Calculated properties

Compound; Case; Functional; Remark; Result
sapphire (Al2O3); Ba-on-Al substitution (BaAl), charge state -1, Ba relaxed off-center; HSE06 hybrid DFT; -; "minimum principal value of the onsite force-constant tensor Φii of the barium atom 15.1 eV/Å²; Ba self-force constant in the principal direction of intermediate stiffness 33.1 eV/Å²; Ba self-force constant along the stiffest principal axis 33.1 eV/Å²"
a-In–Ga–Zn–O with cation ratio In:Ga:Zn = 1:3:6; "Zn atom (bonded to 4 O; to 5 O without the defect; 3.75 Å from the defect) at interstitial H (charge -1; as H on metal; nearest metals Zn at 1.7 Å, In at 1.9 Å, Zn at 2.8 Å, Zn at 2.9 Å and Zn at 3.2 Å)"; HSE06 on r²SCAN geometries; "such values missed their lab check; a learned potential made the glass; usually not the lowest form at this charge"; ⁶⁷Zn quadrupolar coupling constant C_Q -17.4 MHz
the reaction CH3CH(CH3)OH* → CH3CH(CH2)OH* + H* on Ir(111); -; r²SCAN+rVV10//rev-vdW-DF2; not checked against measurements; reaction energy with each species adsorbed separately -0.34 eV
Al2O3 on In0.5Ga0.5As(001) (cation-term.); "Al atom (bonded to 4 O at 1.85 to 1.92 Å; 2.0 Å from the defect's centre; 4.6 Å into the amorphous Al2O3 from the interface) at an O vacancy (charge 0; 4.5 Å into the amorphous Al2O3 from the interface) in a stack"; HSE06 ΔSCF; "atoms' shifts narrowly missed their lab check; one small model of the interface; the alloy is an ordered stand-in; the frozen core made Al's shifts 12% off in test molecules"; Al 2p chemical shift relative to the same atom in the absence of the defect -0.50 eV
reaction Rh(acac)3(g) + Al(C2H5)3(g) → RhAl(s) + 3 CH3CHO(g) + 6 C2H4(g) + 3 CO(g); acac: acetylacetonate; r²SCAN+rVV10//rev-vdW-DF2; this method missed its lab check, putting depositions too far uphill; "ΔEel for the reaction 7.69 eV; reaction free energy ΔG(T = 200 °C, pi = 1 bar for each gas) -0.74 eV; reaction free energy ΔG(T = 300 °C, pi = 1 bar for each gas) -2.32 eV; reaction free energy ΔG(T = 400 °C, pi = 1 bar for each gas) -3.87 eV"
amorphous In-Zn oxide (In:Zn = 2:1); "O atom (bonded to 2 In and 1 Zn; 3.09 Å from the defect) at an O vacancy holding one H (charge -1; as H on metal; the missing O was bonded to 3 In; nearest metals In at 2.0 Å, In at 2.0 Å, In at 2.2 Å, In at 3.3 Å and In at 3.8 Å)"; LAK on r²SCAN geometries; "such values missed their lab check; a learned potential made the glass; the structure isn't a minimum in HSE06; it may ionize in a larger cell; metals trap two of the electrons, and in HSE06 such forms are almost never as stable as charge +1; includes a lasting rearrangement of the glass"; C_Q (e²qQ/h) of ¹⁷O 4.06 MHz
monoclinic HfO2; Si–N defect pair (Si(Hf)–N(i)), charge +1, C1 symmetry, atom: the defect's N, with 2 O, 1 Si and 2 Hf as neighbours; r2SCAN meta-GGA; -; "maximum eigenvalue of the atom's 3×3 on-site Hessian block (all other atoms frozen) 34.9 eV/Å²; middle eigenvalue of the on-site force-constant matrix with all other atoms held fixed 21.0 eV/Å²; lowest eigenvalue of the single-atom Hessian (all other atoms frozen) 16.8 eV/Å²"
Si-rich a-SiN:H (13% H) containing one added Cu atom; energetically preferred site of each cell, arithmetic mean over cells; DD-PBE0 on r²SCAN geometries; "not checked against measurements; the glass is a bond-switching model; the guest binds to a flaw of the glass in some cells"; (+/−) CTL above the VBM 2.31 eV
alpha-GaN; B-on-Ga substitution (BGa), charge-state-specific ground-state geometry; HSE06 hybrid DFT; not checked against measurements; "V_rel (q = +1, EF = VBM) -6.4 Å3; trace of the relaxation volume tensor for q = +1, EF at the CBM -0.3 Å3; rate of change of the formation energy with equibiaxial tensile strain in (001), charge +1, Fermi level at the top of the valence band 217 meV/%; slope of defect formation energy vs. tensile strain, uniaxial stress along [100], charge +1, Fermi level at the valence band edge 74 meV/%"
transition state 2 for aqueous-phase rupture of the Sn–O bond by F⁻ in a Sn(OH)3-OSn(OH)3 cluster representing SnO2; "1 further explicit water, etchant at 1 mol/L, a path on which the metal first binds the new group; at this point: H transfer"; B3LYP-D4/C-PCM; -; "r(Sn–O_leaving) 2.070 Å; absolute value of the imaginary frequency 1314 1/cm"
aqueous equilibrium [MoO3(H3SiO4)]⁻ + H4SiO4 ⇌ [MoO2(H3SiO4)2(OH)]⁻; ligand, in any protonation state: silicate; ωB97M-V/SMD//B3LYP-D4 with 12 explicit outer waters; not checked against measurements, and ωB97M-V/SMD's mean absolute error on binding constants is 1.8 log units; "common logarithm of the reaction equilibrium constant at 25 °C -3.9; standard-state reaction Gibbs free energy (25 °C) 22.3 kJ/mol"
wurtzite ZnO with Mg on 33.3% of the cation sites; stress-free, one quasi-random Zn32Mg16O48 cell; DFT-LDA; not checked against measurements; vL along c at constant D 6.89 km s⁻¹